[r2SCAN meta-GGA] Mg3Co2Ga3 (Pnma): number of electrons in occupied 3d states per Co atom = 8.1, mean energy of the filled cobalt 3d states measured from the Fermi level = -1.75 eV, number of electrons in occupied 4s states per Ga atom = 1.4, mean energy of the filled gallium 4s states measured from the Fermi level = -6.66 eV, number of electrons in occupied 4p states per Ga atom = 2.9, mean energy of the filled gallium 4p states measured from the Fermi level = -2.99 eV
[r2SCAN meta-GGA] Li2BeGeS4 (I-4): average Bader volume of Li = 3.6 Å3, average Bader volume of Be = 2.0 Å3, average Bader volume of Ge = 12.8 Å3, average Bader volume of S = 31.2 Å3
[r2SCAN meta-GGA] YTa2Fe3 (P4/mmm): Im ε_inter at ħω = 0.5 eV = 55, Im ε_inter at ħω = 0.75 eV = 49, Im ε_inter at ħω = 1 eV = 42, Im ε_inter at ħω = 1.25 eV = 33, Im ε_inter at ħω = 1.5 eV = 27, Im ε_inter at ħω = 2 eV = 22
[r2SCAN meta-GGA] Mg2Pd3Zn3 (Pmmm): cell volume per atom = 14.9 Å³ per atom
[r2SCAN+rVV10] K2Th2S5 (Cmce): average Bader volume of K = 21.3 Å3, average Bader volume of Th = 20.1 Å3, average Bader volume of S = 30.3 Å3
[r2SCAN meta-GGA] Ir5In7 (I4mm): cell volume per atom = 20.0 Å³ per atom
[r2SCAN meta-GGA] BaIrZn3 (Pm-3m): average Bader volume of Ba = 27.8 Å3, average Bader volume of Ir = 26.7 Å3, average Bader volume of Zn = 20.3 Å3
[r2SCAN meta-GGA] MnAu8In2 (Immm): stiffness coefficient c44 = 29.2 GPa, stiffness coefficient c55 = 21.5 GPa, stiffness coefficient c66 = 26.9 GPa
[r2SCAN+U] Na2GaCrF8 (Cmmm): electron effective mass m* = 5.90 m_e
[r2SCAN meta-GGA] Ba2ScHO3 (I4mm): cell volume per atom = 16.7 Å³ per atom
[r2SCAN+rVV10] TaTe3 (P21/m): stiffness coefficient c11 = 43.5 GPa, stiffness coefficient c12 = 19.0 GPa, stiffness coefficient c13 = 10.1 GPa, stiffness coefficient c22 = 108 GPa, stiffness coefficient c23 = 20.4 GPa, stiffness coefficient c33 = 51.2 GPa
[r2SCAN meta-GGA] NbCoIrGa (F-43m): cell volume per atom = 14.4 Å³ per atom
[r2SCAN meta-GGA] BaZnInGa2 (Imm2): stiffness coefficient c11 = 77.3 GPa, stiffness coefficient c12 = 26.6 GPa, stiffness coefficient c13 = 40.8 GPa, stiffness coefficient c22 = 79.8 GPa, stiffness coefficient c23 = 38.3 GPa, stiffness coefficient c33 = 82.3 GPa
[r2SCAN meta-GGA] SmAgAs2 (Pnma) (remark: 4f levels left out): calculated band-gap energy = 0.00 eV
[r2SCAN meta-GGA] Zr3O3N2 (Cmc21): hole mass parallel to the c-axis = 1.1 m_e, m*_h,b = 3.1 m_e, a-axis hole effective mass = 12 m_e
[r2SCAN meta-GGA] K3Dy2TmO6 (C2/m): mean Bader effective charge Q_B of K = 0.81 e, mean Bader effective charge Q_B of Dy = 2.11 e, mean Bader effective charge Q_B of Tm = 2.13 e, mean Bader effective charge Q_B of O = -1.46 e